Calculated properties

formula & system & functional & remark & result \\
\hline
amorphous SiO2 with 4.1 OH per nm² & reaction SiMe(NMe2)3 → SiC7H21N3(H)* (in which the surface's O-H bond parts, with what it took from the surface in brackets; SiMe(NMe2)3 = tris(dimethylamino)(methyl)silane), 1.45 nm² cell & ωB97M-V//r2SCAN+rVV10 & r2SCAN+rVV10 missed its lab check on barriers; one patch of a glass that a learned potential made; the adsorbed and transition states count from slightly different forms of the surface; the reference surface relaxed to a lower form; the slab has a lower form & activation energy from the adsorbed state 0.29 eV \\
Si(111), with one H on each top Si atom & etch step H2O2(g) → OH (on its neighbour Si) + OH (on the site's own Si), with the surface's Si-Si (the named bond) parted, which frees SiF3(OH) (the first reaction of H2O2 near the Si-Si back bond of (*Si)SiF3; once the site has reacted with 2 HF), 1.15 nm² cell & r2SCAN+rVV10 & this method missed its lab check on barriers; another bond may react more easily & activation barrier relative to the adsorbed state 0.71 eV; transition state energy with respect to the separated reactants 0.41 eV; Ea,rev 6.07 eV; effective activation energy Ea,eff (largest uphill climb from any state to a later one) 0.71 eV \\
Si0.5Ge0.5(100)-(2×1) with the dangling bond of each dimer atom saturated by one H & reaction Si-H* + PCl3 → Si-Cl* + PHCl2, 1.22 nm² cell & optB88-vdW//r2SCAN+rVV10 & r2SCAN+rVV10 missed its lab check on barriers; one random arrangement of the alloy; the saddle covers only part of the step & activation energy from the adsorbed state 1.18 eV; ETS relative to the separated reactants 0.74 eV \\
β-Si3N4(0001) surface with 6.0 NH2 groups and 6.0 NH groups per nm² & etch step (*N)2(*NH)SnF + HF(g) + H2O(g) → (*N)2SnF2···*NH2 + H2O(g) (HF adding across the Sn-N back bond (to *NH), with H2O as the proton's relay; Sn in place of the reacting Si atom), 1.50 nm² cell & RPBE//r2SCAN+rVV10 & r2SCAN+rVV10 missed its lab check on barriers; a lower path may exist & activation barrier relative to the adsorbed reactants 1.64 eV; TS energy relative to isolated reactants 0.87 eV; reverse activation barrier with respect to the adsorbed final state 1.57 eV \\
clean TiN(100) slab & etch step HF(g) → F (on 1 Ti) + H (on 1 N) (HF splitting its H-F bond, starting over Ti and N), 1.16 nm² cell & r2SCAN+rVV10 & not checked against measurements; no saddle was found & activation energy from the initial state 0.00 eV \\
amorphous ZrO2 & reaction Zr-O + NH3 → Zr-NH2 + H-O of one molecule with one Zr-O bond, at one 2.05 Å bond picked as typical, with the attacked Zr bonded to 7 O, and the leaving O to 3 Zr at angles of 98° and 140° to the bond & r2SCAN+rVV10 & barely checked against measurements; a learned potential made the glass; other bonds change too; probably about 0.2 eV too low, to judge by coupled cluster on molecules; the search is unsure in glasses with a metal; includes the molecule's move from another atom, where it may react more easily; the attacked bond doesn't fully break & reaction barrier measured from the molecule's most stable state beside the bond 1.17 eV \\
otherwise clean silicon(001)-2×1 with one antimony atom in the nearest like top site not bonded to the site & reaction H* + H* → H2(g) (recombinative desorption) at neighbouring atoms of two dimers in one row (Si-H and Si-H), 2.36 nm² cell & r2SCAN+rVV10 & this method missed its lab check on barriers; a bare dimer is flat rather than buckled in some state & forward activation energy 2.28 eV; Eb,rev referenced to the adsorbed products 0.13 eV \\
bare W(110) slab & reaction ZrCp(NMe2)3 → Zr(C5H5)(NMe2)2* + NMe2* (ZrCp(NMe2)3 = (cyclopentadienyl)tris(dimethylamido)zirconium), 1.13 nm² cell & optB88-vdW//r2SCAN+rVV10 & r2SCAN+rVV10 missed its lab check on barriers; crowded by its periodic images; the adsorbed molecule has a nearly broken bond & activation energy from the adsorbed state 0.84 eV \\
hydroxylated HfO2 (monoclinic) (-111), 2.3 terminal + 2.3 bridging OH/nm^2 & reaction Mo(CO)6 → Mo(CO)5* + CO (neutral ligand's displacement), 1.31 nm² cell & RPBE//r2SCAN+rVV10 & not checked against measurements; a more strongly bound state lies off this path; the barrier may be largely the molecule's release from another site & activation barrier relative to the adsorbed state 1.41 eV; maximum uphill energy along the full pathway through desorption, from any state to any later one 1.90 eV \\